DFT results

Crystal  Space group  System  Functional  Remark  Result
CH₃NH(ads) → CH₂NH(ads) + H(ads) on Si-terminated IrSi(011) (axes b < a < c)  -  -  RPBE//rev-vdW-DF2  not checked against measurements  ΔE_rxn (species adsorbed separately) 0.72 eV
clean (110) facet of Mo  -  inhibitor layer of acetone (bound by acetone → C3H5O* + ½ H2), 1.54 nm² of surface per supercell  optB88-vdW//r2SCAN+rVV10  r2SCAN+rVV10 missed its lab check on layers' densities and losses  ΔE per molecule added, θ = 3.9 → 4.6 nm⁻² -0.39 eV; ΔE per molecule added, θ = 4.6 → 5.2 nm⁻² -0.11 eV
monoclinic HfO₂(001) (aminated, bridging NH₂: 3.8 nm⁻², bridging OH: 3.8 nm⁻²)  -  reaction BuSH → SBu* + H* (by S-H scission; BuSH = butanethiol), 1.06 nm² of surface per supercell  optB88-vdW//r2SCAN+rVV10  r2SCAN+rVV10 missed its lab check on barriers; the slab has a lower form  E_a from the adsorbed state 0.35 eV; transition-state level, with the zero of energy at the separated reactants -0.53 eV
wurtzite CoO(0001) with 5.7 bridging OH per nm² (a model of cobalt's native oxide) versus methylated amorphous SiO2 (a model of SiOCH), with 2.8 Si-CH3 and 1.4 OH per nm²  -  initial uptake of bis(ethylcyclopentadienyl)ruthenium after the inhibitor acetylacetone (enol) (100 Pa; a layer with a one-molecule gap in each cell wherever it stays), at 10 Pa precursor  transition-state theory on optB88-vdW//r2SCAN+rVV10 (no better than guessing on published processes)  r2SCAN+rVV10 missed its lab check on sticking probabilities; first steps on ideal surfaces, not a film's selectivity; one patch of a glass that a learned potential made; the limits are for a further step that takes 1 s or no time; the slab may have a lower form; this approach missed its lab check on selectivity; this method nearly closes the oxide's gap; uptake on SiOCH may be too high; uptake on oxidised Co is rough  log₁₀ of uptake rate on oxidized Co over SiOCH (lower limit, 150 °C) 3.8; upper end of the estimated range of log10 of the oxidized Co to SiOCH uptake rate ratio at 150 °C 7.5
bulk In2O3  Ia-3  etch reaction 1/2 In2O3(s) + 3 HCl(g) + 2 PEt3(g) → InCl3(PEt3)2(g) + 1.5 H2O(g)  rev-vdW-DF2//r2SCAN+rVV10  only r2SCAN+rVV10 has a lab check's verdict  net reaction energy per atom removed -2.80 eV
CoSi₂  Fm-3m  suspended (110)-oriented film, 1.13 nm in thickness,, thickness: 6 atomic layers, top-side adsorbate: ordered O at 5 atoms/nm², temperature: 300 K, transport direction: [1-10]  RPBE on rescaled r2SCAN geometries  not checked against measurements  Sharvin conductance per width G_Sh/W at a Fermi-level offset of -0.2 eV 10.2 G₀/nm; Sharvin conductance per width G_Sh/W at a Fermi-level offset of -0.1 eV 9.57 G₀/nm; Sharvin conductance per width G_Sh/W at a Fermi-level offset of +0.1 eV 7.96 G₀/nm; Sharvin conductance per width G_Sh/W at a Fermi-level offset of +0.2 eV 8.49 G₀/nm
gas-phase reaction BBr3(py) → BBr3 + pyridine  -  py: pyridine  r2SCAN-D4//PBE0-D3(BJ)  this method missed its lab check  ΔH_diss(298 K) of the bond 116.7 kJ/mol
isolated neutral Mn–Pd atom pair  -  spin treatment: unrestricted, state: lowest found  scalar-relativistic r2SCAN  -  total spin squared ⟨S²⟩ at an interatomic distance of 1.2 Å 0.76; total spin squared ⟨S²⟩ at an interatomic distance of 1.3 Å 0.76; total spin squared ⟨S²⟩ at an interatomic distance of 1.4 Å 8.78; total spin squared ⟨S²⟩ at an interatomic distance of 1.5 Å 8.79; total spin squared ⟨S²⟩ at an interatomic distance of 1.6 Å 8.81; total spin squared ⟨S²⟩ at an interatomic distance of 1.8 Å 8.84
gaseous GeH3(NMe2)  -  -  PBE0-D3(BJ)  -  smallest Ge-H interatomic distance, central atom to ligand 1.527 Å; r_max(Ge–H), central atom to ligand 1.542 Å; Ge-N bond length (central atom to ligand) 1.836 Å; IAO partial charge of the central Ge atom 0.62 e; net Bader charge on the Ge center 1.59 e
•Si≡C3 center with H added close to the interface of SiO₂ with (1-100)-oriented 4H-SiC  -  distance 0.3 Å from interface 1 into 4H-SiC  HISS  one site in one model; a lower structure may be missing; the same calculation in HSE06 missed its lab check  detachment energy of hydrogen as a free atom, with the charge state staying at 0 3.92 eV; energy required to remove the bound H as a free atom when the Fermi level lies at the 4H-SiC valence band maximum (VBM) 2.06 eV; H binding energy relative to the gas-phase atom (positive when bound, E_F midway between the VBM and CBM of 4H-SiC) 3.90 eV; H removal energy referenced to the free atom at E_F = E_v + E_g of 4H-SiC (positive if bound) 3.69 eV
Hf(NMe2)4 adsorbed on bare AlN(10-10)  -  coverage 0.59 × 10¹⁴ cm⁻², molecular state  r2SCAN+rVV10  partly dissociated, with a bond stretched by over 18%  net charge of the adsorbed species by Bader partitioning -0.44 e; adsorption-induced vacuum level shift -0.87 eV
amorphous InGaZnO4  -  In atom (bonded to 5 O; 3.24 Å from the defect) at interstitial H (charge +1; as a hydroxyl; nearest metals Ga at 2.4 Å, Zn at 2.5 Å, Zn at 2.7 Å, Zn at 2.8 Å and Ga at 3.0 Å)  r²SCAN  not checked against measurements; a learned potential made the glass; without the cell's charged background, about 0.2 eV higher per unit of positive charge; with the core hole its sign may differ  initial-state chemical shift of the In 1s binding energy from its mean in the defect-free film 0.05 eV; initial-state ΔBE(In 1s) vs. the same atom without the defect 0.08 eV